{"compound": "PdPtCuIn", "space_group": "I-4m2", "method": "DFT (r2SCAN)", "remark": "metallic, and in good metals electrons carry most of the heat", "B/G": 3.05, "speed of sound (longitudinal) [km/s]": 4.36, "shear-wave speed cs [km/s]": 2.08, "average sound speed v_avg [km/s]": 2.34, "Debye temperature θD [K]": 281, "glass limit of κ_lat [W/mK]": 0.77}